Computed values

Within DFT (LDA), Mn substituting for As (4-fold site) in Cd2GeAs4 in Pnma (1 in 16) (remark: doubtful: it includes the strain energy of another functional's geometry) is found to have a substitution energy of 2.82 eV. In_Sn in Ca2Pd4SnSi3 in P-4m2, #115 (1 in 4) was studied in hybrid DFT (HSE06), where its substitution energy equals 0.04 eV. Lu substituting for Y in MgYAg6 in C2/m (1 in 4) was studied in DFT (r2SCAN), where its substitution energy equals 0.00 eV. Within PET-OMat-S (machine-learned potential), Pt_Ni (next to 2 Cr, 2 Fe and 8 Ni) in CrFeNi6 in P4/mmm, #123 (1 in 24) is found to have a substitution energy of -0.35 eV. Cd_Cu in LuCu2O4 in I41/a, #88 (1 in 8) was studied in MACE-MPA-0 (machine-learned potential), where its substitution energy equals -0.10 eV. Co substituting for Fe in FeRh4 in I4/mmm (1 in 5) was studied in PET-OMat-S (machine-learned potential) (remark: not the ground state), where its substitution energy equals 0.13 eV. Within PET-OMAD-S (machine-learned potential), Cs_K in KH in Fm-3m, #225 (1 in 16) is found to have a substitution energy of 0.20 eV. As_Te (site 3 of 7) in Cd5Hg2Te7 in Cm, #8 (1 in 21) was studied in DFT (PBEsol), where its substitution energy equals 1.20 eV. Zn substituting for Pt in ThPt4Ge12 in Im-3 (1 in 8) was studied in DFT (r2SCAN), where its substitution energy equals 1.93 eV. Within PET-OMAD-S (machine-learned potential), Ir_Al in A15 Nb3Al in Pm-3n, #223 (1 in 8) is found to have a substitution energy of -0.97 eV. Within SOGGA, Bi substituting for Si (next to 6 Pt and 3 Zr) in Zr3Pt4Si4 in C2/m (1 in 12) (remark: doubtful: it includes the strain energy of another functional's geometry) is found to have a substitution energy of 3.34 eV. Within PET-MAD-S 1.6 (machine-learned potential), Sn_Sb (site 2 of 2) in GaAl3P2Sb2 in Cm, #8 (1 in 12) is found to have a substitution energy of 1.27 eV. Within hybrid DFT (HSE06), As substituting for S (site 2 of 2) in Cu2B2S3Se in C2 (1 in 12) is found to have a substitution energy of 1.73 eV. Sn_As in UAs in Pm-3m, #221 (1 in 16) was studied in MACE-MPA-0 (machine-learned potential), where its substitution energy equals 1.91 eV. Within PET-OMat-S (machine-learned potential), Pb_Al in Rh2O3(II)-type Al2O3 (1 in 16) (remark: doubtful: the cell isn't fully relaxed) is found to have a substitution energy of 7.88 eV. Y substituting for Th (4-fold site) in Th3N4 in R-3m (1 in 21) was studied in DFT (r2SCAN), where its substitution energy equals 1.51 eV. Br_Te in CuZn2GaTe4 in I-42m, #121 (1 in 16) was studied in DFT (r2SCAN), where its substitution energy equals 0.69 eV. Sb_S (next to 5 Pb and 1 Sr) in SrPb3S4 in Cmmm, #65 (1 in 16) was studied in DFT (r2SCAN), where its substitution energy equals 2.69 eV. Ru_Ta (site 2 of 2) in orthorhombic Ta3N5 (1 in 18) was studied in SevenNet-l3i5+D3(BJ) (machine-learned potential), where its substitution energy equals 5.14 eV. Within DFT (PBEsol), Sb_Ge in KGeH3 in Pm, #6 (1 in 6) is found to have a substitution energy of 1.83 eV. Within r²SCAN+SOC, Ti-site vanadium in Ti2ZnN MAX phase (1 in 16) is found to have a substitution energy of 0.79 eV. Au_Zn in ilmenite-type ZnGeO3 in R-3, #148 (1 in 8) was studied in SCAN (remark: doubtful: it includes the strain energy of another functional's geometry), where its substitution energy equals 5.51 eV. Within hybrid DFT (HSE06), Zn_Mg in MgIn8 in I4/mmm, #139 (1 in 4) (remark: doubtful: it includes the strain energy of another functional's geometry) is found to have a substitution energy of 0.50 eV. Within optB88-vdW, As_Ge (6-fold site) in Ni3Ge2 in P2/c, #13 (1 in 12) (remark: doubtful: it includes the strain energy of another functional's geometry) is found to have a substitution energy of 0.30 eV.